Computed values

Within HSE06, the (100) surface of ScAlO3 perovskite (space group Pnma) (10.4 Å film) is found to have a theoretical smallest direct gap of 4.883 eV.

The (11-20) surface of Ag4Al3 intermetallic (space group R3m) (thickness t = 4.4 Å) was studied in PBEsol, where its surface energy equals 1.2 J/m².

Within HSE06, pyrochlore manganese pyroantimonate (remark: not the ground state) is found to have a largest spin moment on one atom of 4.505 μB.

A neutral S-on-Mo antisite in TiMoSTe3 (space group P3m1) (54-atom cell) was studied in r2SCAN+rVV10, where its theoretical gap between filled and empty levels equals 0.000 eV.